First-principles data

r2SCAN meta-GGA gives CuAg5(010) (Amm2, no. 38) (8.4 Å thick) an average DOS within approximately ±0.2 eV of the Fermi level of 0.306 states/eV per atom.

HSE06 hybrid DFT gives Ga substituting for In in Ni3InSn2 (P6/mmm) (1 in 6) an average DOS within approximately ±0.4 eV of the Fermi level of 0.280 states/eV per atom.

PBE0 gives V_P^0 (site 2 of 2) in Al4NP2As (Cm, no. 8) (32-atom host supercell) (remark: doubtful) a M_tot per cell of 0.500 μ_B and a largest atomic spin magnetic moment of 0.084 μ_B.

MACE-MPA-0 (machine-learned potential) gives In_i^0 in SnIn2Mg9 (P4/mmm, no. 123) (24-atom supercell, elemental reference states) an E_form of 2.2 eV.